Calculated properties

GeSb₂Se₄ [R3m], isolated sheet, 1 layer thick by r2SCAN+rVV10 → average nearest-neighbour interatomic distance 2.763 Å, thickness between the outermost atoms 10.50 Å, a 3.964 Å
VNb₂Ta₂N₅ [P6̄m2], neutral Nb vacancy, 40-atom supercell, elemental reference states by SOGGA (remark: doubtful: it includes the strain energy of another functional's geometry) → formation energy E_f 4.4 eV
Pd₇Ti₃ [C2/m], (100) surface plane, 20.6 Å thick layer by HSE06 → calculated Eg 0.0 eV
MgSrCs₂Br₆ [Fm3̄m] by r2SCAN+D3(BJ) (remark: doubtful: it includes the strain energy of another functional's geometry) → heat of formation -2.3 eV atom⁻¹